Simulation summary

CdK$_4$As$_2$ [R$\bar{3}$m, rhombohedral] | HSE06+SOC | intrinsic carrier conc. (T = 900 K) 5.5e+16 per cm³
SnZn$_2$GeN$_4$ [Pmn2$_1$, orthorhombic] | r²SCAN+SOC (remark: The undoped crystal's own electrons and holes change the coefficient by 10 μV/K or more up to 10¹⁸ per cm³ at 900 K, and the second set's often at heavier doping and lower temperature too. Those values hang on the gap, and on giving electrons and holes the same relaxation time. r2SCAN usually makes a gap too narrow. HSE06 gives these bands a gap of 1.94 eV) | intrinsic carrier conc. (T = 600 K) 1.1e+15 per cm³ | intrinsic carrier conc. (T = 900 K) 6.4e+16 per cm³
NbSe$_2$Cl$_2$ [P$\bar{1}$, triclinic] | HSE06+SOC | intrinsic carrier conc. (T = 900 K) 5.6e+15 per cm³
ZnBaPF [P4/nmm, tetragonal] | HSE06+SOC | intrinsic carrier conc. (T = 600 K) 5.6e+14 per cm³ | intrinsic carrier conc. (T = 900 K) 4.9e+16 per cm³
CdSe [R3m, rhombohedral] | HSE06+SOC | intrinsic carrier conc. (T = 900 K) 2.9e+15 per cm³
Mo$_2$WSe$_4$S$_2$ [P3m1, trigonal] | HSE06+SOC | intrinsic carrier conc. (T = 600 K) 1.2e+15 per cm³ | intrinsic carrier conc. (T = 900 K) 8.4e+16 per cm³
RuSi$_2$ [Cmce, orthorhombic] | HSE06+SOC | intrinsic carrier conc. (T = 600 K) 4.1e+14 per cm³ | intrinsic carrier conc. (T = 900 K) 5e+16 per cm³
antimonselite (Sb$_2$Se$_3$) | r²SCAN+SOC (remark: The undoped crystal's own electrons and holes change the coefficient by 10 μV/K or more up to 10¹⁸ per cm³ at 900 K, and the second set's often at heavier doping and lower temperature too. Those values hang on the gap, and on giving electrons and holes the same relaxation time. r2SCAN usually makes a gap too narrow. HSE06 gives these bands a gap of 1.31 eV) | intrinsic carrier conc. (T = 600 K) 6.8e+15 per cm³ | intrinsic carrier conc. (T = 900 K) 3.8e+17 per cm³
Al$_2$AsP [P$\bar{4}$m2, tetragonal] | r²SCAN+SOC | intrinsic carrier conc. (T = 900 K) 3.9e+15 per cm³
SnCuY$_3$S$_7$ [P6$_3$, hexagonal] | r²SCAN+SOC | intrinsic carrier conc. (T = 900 K) 3.7e+15 per cm³
Sc3InS6 [R3] | r²SCAN+SOC | intrinsic carrier conc. (T = 900 K) 4.9e+15 per cm³
LaCuMgSe3 [P21/m] | r²SCAN+SOC (remark: The undoped crystal's own electrons and holes change the coefficient by 10 μV/K or more up to 10¹⁸ per cm³ at 900 K, and the second set's often at heavier doping and lower temperature too. Those values hang on the gap, and on giving electrons and holes the same relaxation time. r2SCAN usually makes a gap too narrow. HSE06 gives these bands a gap of 1.49 eV) | intrinsic carrier conc. (T = 600 K) 6.3e+15 per cm³ | intrinsic carrier conc. (T = 900 K) 2.9e+17 per cm³
Bi$_2$TeI [R$\bar{3}$m, rhombohedral] | r²SCAN+SOC (remark: The undoped crystal's own electrons and holes change the coefficient by 10 μV/K or more up to 10²⁰ per cm³ at 300 K, up to 10²⁰ at 600 K and up to 10²¹ at 900 K, and the second set's often at heavier doping and lower temperature too. Those values, of which some even have their sign reversed, hang on the overlap, and on giving electrons and holes the same relaxation time. r2SCAN can close a real gap. HSE06 gives these bands no gap) | intrinsic carrier conc. (T = 300 K) 5.4e+19 per cm³ | intrinsic carrier conc. (T = 600 K) 1.2e+20 per cm³ | intrinsic carrier conc. (T = 900 K) 2e+20 per cm³
GaReSi [P4/nmm, tetragonal] | HSE06+SOC | intrinsic carrier conc. (T = 300 K) 1.1e+14 per cm³ | intrinsic carrier conc. (T = 600 K) 1.5e+17 per cm³ | intrinsic carrier conc. (T = 900 K) 2.3e+18 per cm³
ZnBeGe$_2$As$_4$ [I$\bar{4}$2m, tetragonal] | r²SCAN+SOC (remark: The undoped crystal's own electrons and holes change the coefficient by 10 μV/K or more up to 10¹⁹ per cm³ at 300 K, up to 10²⁰ at 600 K and up to 10²⁰ at 900 K, and the second set's often at heavier doping and lower temperature too. Those values, of which some even have their sign reversed, hang on the gap, and on giving electrons and holes the same relaxation time. r2SCAN can close a real gap. HSE06 gives these bands a gap of 0.37 eV) | intrinsic carrier conc. (T = 300 K) 2.2e+18 per cm³ | intrinsic carrier conc. (T = 600 K) 9e+18 per cm³ | intrinsic carrier conc. (T = 900 K) 2.1e+19 per cm³
Bi$_2$TeSe$_2$ [R3m, rhombohedral] | HSE06+SOC | intrinsic carrier conc. (T = 300 K) 5.8e+17 per cm³ | intrinsic carrier conc. (T = 600 K) 4e+18 per cm³ | intrinsic carrier conc. (T = 900 K) 1.4e+19 per cm³
LiAsSe2 [Cc] | r²SCAN+SOC (remark: The undoped crystal's own electrons and holes change the coefficient by 10 μV/K or more up to 10¹⁹ per cm³ at 900 K, and the second set's often at heavier doping and lower temperature too. Those values, of which some even have their sign reversed, hang on the gap, and on giving electrons and holes the same relaxation time. r2SCAN usually makes a gap too narrow. HSE06 gives these bands a gap of 1.21 eV) | intrinsic carrier conc. (T = 600 K) 2.5e+16 per cm³ | intrinsic carrier conc. (T = 900 K) 9.3e+17 per cm³
SnPdSe$_3$ [C2/m, monoclinic] | r²SCAN+SOC (remark: The undoped crystal's own electrons and holes change the coefficient by 10 μV/K or more up to 10¹⁹ per cm³ at 900 K, and the second set's often at heavier doping and lower temperature too. Those values hang on the gap, and on giving electrons and holes the same relaxation time. r2SCAN usually makes a gap too narrow. HSE06 gives these bands a gap of 1.42 eV) | intrinsic carrier conc. (T = 600 K) 2e+16 per cm³ | intrinsic carrier conc. (T = 900 K) 6.4e+17 per cm³
wurtzite-stannite HgCu$_2$SiS$_4$ | r²SCAN+SOC (remark: The undoped crystal's own electrons and holes change the coefficient by 10 μV/K or more up to 10¹⁸ per cm³ at 600 K and up to 10¹⁹ at 900 K, and the second set's often at heavier doping and lower temperature too. Those values, of which some even have their sign reversed, hang on the gap, and on giving electrons and holes the same relaxation time. r2SCAN usually makes a gap too narrow. HSE06 gives these bands a gap of 1.64 eV) | intrinsic carrier conc. (T = 600 K) 3.4e+16 per cm³ | intrinsic carrier conc. (T = 900 K) 8.2e+17 per cm³
Pt$_3$PrB [P4mm, tetragonal] | r²SCAN+SOC (remark: The undoped crystal's own electrons and holes change the coefficient by 10 μV/K or more up to 10²¹ per cm³ at 300 K, up to 10²¹ at 600 K and up to 10²¹ at 900 K, and the second set's often at heavier doping and lower temperature too. Those values, of which some even have their sign reversed, hang on the overlap, and on giving electrons and holes the same relaxation time. r2SCAN can close a real gap. In the DFT code and without spin-orbit coupling, HSE06 gives these bands no gap) | intrinsic carrier conc. (T = 300 K) 1.9e+21 per cm³ | intrinsic carrier conc. (T = 600 K) 1.9e+21 per cm³ | intrinsic carrier conc. (T = 900 K) 1.9e+21 per cm³
In$_4$CdSb$_4$Se [R3m, rhombohedral] | HSE06+SOC | intrinsic carrier conc. (T = 300 K) 8.5e+16 per cm³ | intrinsic carrier conc. (T = 600 K) 7.1e+17 per cm³ | intrinsic carrier conc. (T = 900 K) 2.3e+18 per cm³
HgMg$_4$S$_5$ [R3m, rhombohedral] | r²SCAN+SOC | intrinsic carrier conc. (T = 900 K) 1.5e+15 per cm³
Ge$_7$Si$_9$ [P1, triclinic] | r²SCAN+SOC (remark: The undoped crystal's own electrons and holes change the coefficient by 10 μV/K or more up to 10¹⁹ per cm³ at 900 K, and the second set's often at heavier doping and lower temperature too. Those values hang on the gap, and on giving electrons and holes the same relaxation time. r2SCAN usually makes a gap too narrow. HSE06 gives these bands a gap of 1.00 eV) | intrinsic carrier conc. (T = 600 K) 8e+16 per cm³ | intrinsic carrier conc. (T = 900 K) 1.5e+18 per cm³
Al$_5$C$_3$N [P6$_3$/mmc, hexagonal] | r²SCAN+SOC | intrinsic carrier conc. (T = 900 K) 2e+15 per cm³